Computed values

Calculations on an aluminum atom occupying a chromium lattice site in SnCrO₂ (#194) (1 in 8) with PBEsol+DMFT yield a maximum dynamically screened moment of a d shell in the paramagnetic state of 2.947 μ_B and a max. d-shell μ_inst of 3.080 μ_B.
Calculations on the (100) facet of SnNi₂LaP (#129) (6.4 Å film) with HSEsol (remark: doubtful: it includes the strain energy of another functional's geometry) yield an E_surf of 1.2 J/m².
With HSE06 hybrid DFT, we obtain for P substituting for O (site 2 of 2) in Ta2VO6 (P42/mnm) (1 in 24) (remark: not the ground state) a calculated E_LUMO − E_HOMO of 1.434 eV, a cell spin magnetic moment of 11 μ_B and a largest local spin magnetic moment μ_spin of 2.358 μ_B.
Calculations on the (001) facet of ScCaSb (#139) (16.0 Å film) with mBEEF yield a WF of 2.0 eV.
Calculations on a (110) thin film of PdRhScMg (about 11 Å thick) with DFT (PBEsol) yield an electronic DOS in a window of about ±0.2 eV centered on the Fermi energy of 0.502 states/eV per atom.
With r2SCAN meta-GGA, we obtain for the (100) facet of IrCs₂FCl₅ (#107) (10.7 Å film) an ionization potential (IP) of 6.1 eV.
With DFT (PBEsol), we obtain for In₂Cu₂PbMg₂ (#12) (remark: doubtful: the cell and its end members may not have kept one structure) a Mg₃Cu₂In₂–Pb₃Cu₂In₂ mixing energy (Cmmm endmembers as reference) of -19.49 meV atom⁻¹.
With DFT (PBEsol), we obtain for a phosphorus atom occupying an oxygen lattice site (site 3 of 3) in LiK₂BO₃ (#1) (1 in 18) a cell spin magnetic moment of 1 μ_B and a largest local spin magnetic moment μ_spin of 0.263 μ_B.
With HSE06 hybrid DFT, we obtain for the (10-10) facet of Ga₂Pt₂ScSr (#164) (11.4 Å film) a calculated band gap of 0.0 eV.
With r2SCAN+SOC, we obtain for a neutral aluminum-site vacancy (next to 2 N) in Al₄Ga₄N₅As₃ (#8) (32-atom cell) an electronic DOS in a window of about ±0.4 eV centered on the Fermi energy of 0.156 states/eV per atom.
With r2SCAN meta-GGA, we obtain for Ta₂ScYO₈ (#3) (remark: doubtful) a directional harmonic mean hole mass ⟨1/mh*⟩⁻¹ of 2.807 m0.
Calculations on the (100) surface of Ba2O (P4/nmm) (10.1 Å film) with HSE06 hybrid DFT yield a WF of 2.1 eV.
Calculations on the (11-20) facet of Sc₂GeTe (#194) (4.0 Å film) with DFT (PBEsol) yield an E_surf of 1.1 J/m².
With DFT (PBEsol), we obtain for Cr₂V₃ (#139) an electronic DOS in a window of about ±0.2 eV centered on the Fermi energy of 1.150 states/eV per atom, a Voigt–Reuss–Hill shear modulus of 37.94 GPa, an E_VRH of 107.8 GPa, a c11 of 374.8 GPa, a c12 of 151.7 GPa and a c13 of 158.1 GPa.
Calculations on a cadmium atom occupying a gallium lattice site in Ga₂Au (#139) (under -1% of biaxial strain in the (001) plane, 1 in 16) with PET-OMAD-S (machine-learned potential) yield a substitutional energy of 0.2 eV.
With PET-OMat-S (machine-learned potential), we obtain for the (10-10) facet of Ag₂IrY₃ (#164) (8.6 Å film) an E_surf of 0.9 J/m².
Calculations on a nitrogen atom occupying an oxygen lattice site in ZrHf₃O (#221) (1 in 8) with r2SCAN meta-GGA yield a substitutional energy of 1.5 eV.
With HSE06 hybrid DFT, we obtain for neutral interstitial lanthanum in IrLa₆Te₂ (#157) (27-atom cell, from the pure elements) (remark: doubtful: it includes the strain energy of another functional's geometry) a formation energy of 2.6 eV.
With vdW-DF2, we obtain for the (010) facet of CoAsS (#31) (9.1 Å film) a calculated band gap of 0.0 eV. In the lab, bulk CoAsS (cobaltite, Pca21) shows a band gap of 0.5 eV.
With TASK, we obtain for Y₂CuGeBi (#194) an electronic DOS in a window of about ±0.4 eV centered on the Fermi energy of 0.169 states/eV per atom.
With DFT (PBEsol), we obtain for the (0001) facet of ZnCu₃ (#194) (8.4 Å film) an E_surf of 1.5 J/m².
Calculations on the (001) facet of Ta₅Ti (#11) (16.0 Å film) with r2SCAN meta-GGA yield an E_surf of 2.8 J/m².
Calculations on As substituting for S in Sc2CS (P63/mmc) (1 in 8) with HSE06 hybrid DFT yield a substitutional energy of 3.0 eV.
Calculations on the (11-20) surface of KMg2Cd2As3 (R-3m) (8.8 Å film) with HISS yield an ionization potential (IP) of 5.0 eV.
With HSE06 hybrid DFT, we obtain for the (100) facet of Ni₃Fe₇ (#12) (6.3 Å film) (remark: doubtful: it includes the strain energy of another functional's geometry) an E_surf of 1.9 J/m².
With rVV10, we obtain for a sheet of NpOI (P4/nmm) (3 layers) an average nearest-neighbour interatomic distance of 2.703 Å, a vertical distance between the top and bottom atoms of 24.28 Å and a mean layer spacing of 9.102 Å.
With DFT (PBEsol), we obtain for NiRhY₃ (#11) a volume of 22 Å³ per atom.
Calculations on CuLa₂LiO₂S₂ (#115) with r2SCAN meta-GGA yield a lattice constant a of 3.995 Å and a lattice constant c of 8.557 Å.
With HSE06 hybrid DFT, we obtain for a tin atom occupying a magnesium lattice site in normal spinel Al₂MgO₄ (1 in 8) a lattice constant a of 8.149 Å, a ⟨dNN⟩ (dopant site, 4-fold coordination) of 2.158 Å and a volume change per atom of 2.651 %.
Calculations on Bi₂Si₂O₇ (#12) with GW (G0W0 from HSE06) yield a calculated band gap of 4.2 eV.
With r2SCAN meta-GGA, we obtain for the (010) facet of Ni₅Ge (#65) (15.5 Å film) a magnetization M of 0.3 μB/atom.
Calculations on FeCo4Pt (P6/mmm) with EAM (force field) yield a Voigt–Reuss–Hill shear modulus of 62.77 GPa, an E_VRH of 171.2 GPa, a c11 of 342.2 GPa, a c12 of 183.9 GPa, a c13 of 112.5 GPa and a c33 of 379.4 GPa.